DFT results

We ran rev-vdW-DF2 on TiZr2S6 (space group C2/m, no. 12) and found that its mean distance between the zirconium site and the 6 closest atoms is 2.553 Å. When ZrSi3O8 (space group C2/m, no. 12) is calculated with PBEsol, the mean distance between the zirconium site and the 6 closest atoms is 2.054 Å. We ran PBE on ZrZnTl2S4 (space group C2/m, no. 12) and found that its mean distance between the zirconium site and the 6 closest atoms is 2.593 Å. We ran PBE+D3(BJ) on TaZrTe4 (space group P2/m) and found that its mean distance between the zirconium site and the 6 closest atoms is 2.863 Å. We ran PBEsol on ordered Hf0.5Zr0.5NbN2 (space group P2/m, no. 10) and found that its mean distance between the zirconium site and the 6 closest atoms is 2.240 Å. We ran LDA on ordered ZrGe0.5Si0.5O4 (space group C2/m, no. 12) and found that its mean distance between the zirconium site and the 6 closest atoms is 2.062 Å. We ran PBEsol on Zr3SiO8 (space group P2/m, no. 10) and found that its mean distance between the zirconium site and the 6 closest atoms is 2.086 Å. When Mo3ZrN4 (space group P2/m, no. 10) is calculated with r²SCAN, the mean distance between the zirconium site and the 6 closest atoms is 2.254 Å. We ran PBE+D3(BJ) on ZrSSe (space group P21/m, no. 11) and found that its mean distance between the zirconium site and the 6 closest atoms is 2.618 Å. When ordered Hf0.5Zr0.5SeTe (space group P2/m, no. 10) is calculated with r²SCAN, the mean distance between the zirconium site and the 6 closest atoms is 2.775 Å. We ran PBE+D3(BJ) on ZrTaS4 (space group P2/m, no. 10) and found that its mean distance between the zirconium site and the 6 closest atoms is 2.544 Å. When ordered Hf0.5Zr0.5O2 (space group P21/c, no. 14) is calculated with PBE, the mean distance between the zirconium site and the 6 closest atoms is 2.117 Å. We ran r²SCAN on HfZr3C4 (space group C2/m) and found that its mean distance between the zirconium site and the 6 closest atoms is 2.352 Å. We ran PBEsol on Cr3Nb2Zr3N8 (space group Pm, no. 6) and found that its mean distance between the zirconium site and the 6 closest atoms is 2.226 Å.